Simulation summary

r²SCAN+rVV10 run on rhombohedral LaTlI [#166] finished: phononic thermal conductivity κ_ph parallel to the crystallographic a axis at 300 K from the BTE at the r2SCAN level = 3.18 W m⁻¹ K⁻¹, lattice contribution to the thermal conductivity along b at 300 K (Boltzmann transport, r2SCAN meta-GGA) = 3.18 W m⁻¹ K⁻¹, κ_L along c at 300 K (r2SCAN-BTE) = 0.64 W m⁻¹ K⁻¹, mean free path above which phonons carry half of the heat at 300 K (Boltzmann transport, r²SCAN) = 39.0 nm, isotopically pure average lattice thermal conductivity at 300 K (r2SCAN, BTE) = 2.34 W m⁻¹ K⁻¹, four-phonon scattering fraction for heat-carrying modes at 300 K from the Boltzmann transport equation with r2SCAN = 12.6 %
r2SCAN run on (011) orthorhombic TiMg4N4 surface [#63] finished: γ_surf = 1.63 J m⁻²
r2SCAN run on FeCr2Se4 [C2/m] finished: density ρ = 5.81 g/cc, energy above the lowest-energy combination of other phases = 23 meV atom⁻¹, cohesive energy of the solid = 3.80 eV atom⁻¹; vs measured: density = 5.71 g/cm³ (monoclinic, NiAs-related, X-ray)
r²SCAN with the gap of HSE06, with independent particles run on rhombohedral TiBaO3 [#160] finished: highest principal refractive index n_max (λ → ∞) = 2.22, effective single-oscillator energy = 7.9 eV
r2SCAN run on monoclinic V4RbO10 [#12] finished: variation of reflectance R with polarisation at 633 nm = 7 points, CIELAB a* − b* = 2.7
Boltzmann equation in r²SCAN+U, with V's mass set to 92.9 run on tetragonal VFeMg30O32 [#123], temperature: 300, mass of: V, mass: 92.9 finished: mean fractional linewidth ⟨Γ/ω⟩ at T = 300 K from the phonon BTE (r2SCAN+U, one element assigned a different mass) = 0.83 %, τ_4ph⁻¹/τ_tot⁻¹ of heat-carrying modes (300 K, BTE, r²SCAN+U, modified mass for one element) = 3.5 %, phonon MFP at 50% κ_L accumulation at 300 K from the r2SCAN+U BTE with the atomic mass of one element modified = 179.1 nm
PBEsol, with HSE06's band energies run on tetragonal CdAs2 [#98], carriers: holes (remark: not converged) finished: hole mobility along the highest-mobility axis (full matrix elements) = 140 cm²/Vs, hole mobility perpendicular to the c axis in a tetragonal, trigonal or hexagonal crystal = 71 cm²/Vs, mobility of holes in the c direction for tetragonal, trigonal or hexagonal symmetry = 140 cm²/Vs
HSE06 run on tetragonal Ga2CuAsTe2 [#119], temperature: 300 finished: κ_L along the highest-κ_L direction (BTE, HSE06, 300 K) = 13.83 W m⁻¹ K⁻¹, direction-averaged LTC in the isotopically pure limit at 300 K (phonon BTE at the HSE06 level) = 12.08 W m⁻¹ K⁻¹, proportion of heat-carrying phonon scattering due to 4-phonon interactions at 300 K (Peierls-Boltzmann equation, HSE06 hybrid functional) = 14.4 %, HSE06 BTE mean free path Λ_50 at 50% thermal conductivity accumulation at 300 K = 109.4 nm, κ_lat (a axis, 300 K, HSE06 BTE) = 13.83 W m⁻¹ K⁻¹, lattice contribution to the thermal conductivity along b at 300 K (Boltzmann transport, HSE06 hybrid functional) = 13.83 W m⁻¹ K⁻¹
G₀W₀@r²SCAN (with r²SCAN's spin-orbit coupling added) run on orthorhombic ZrHf2N4 [#63] finished: calculated smallest direct gap from G0W0 with spin-orbit coupling = 0.94 eV, calculated E_g,dir − E_g (G0W0+SOC) = 0.25 eV
Boltzmann equation in the hybrid HSE06 run on In2AsP [P-4m2] finished: fractional contribution of the wave-like channel to κ_ph at T = 300 K (BTE, HSE06 force constants) = 0.07 %, max-to-min anisotropy ratio of the phonon thermal conductivity at 300 K from HSE06 BTE calculations = 1.07, smallest eigenvalue of κ_lat (HSE06, phonon BTE, T = 300 K) = 45.87 W m⁻¹ K⁻¹, HSE06 mean relative line width of the phonon modes at 300 K from the Peierls-Boltzmann equation = 0.85 %, average lattice thermal conductivity at 300 K from the Boltzmann transport equation (HSE06) = 47.99 W m⁻¹ K⁻¹, isotropically averaged κ_ph for 20 nm grains at 300 K at the HSE06 level = 3.36 W m⁻¹ K⁻¹
r²SCAN+rVV10 run on orthorhombic HgMg2S3 [#43] finished: formation energy from the elements = -1.16 eV atom⁻¹
HSE06 run on hexagonal CaSe [#194] finished: calculated direct band gap = 3.40 eV, density ρ = 3.08 g/cc; vs measured: CaSe (Fm-3m): density = 3.82 g/cm³; CaSe (NaCl structure, Fm-3m): smallest direct gap = 4.9 eV (2 K, at X)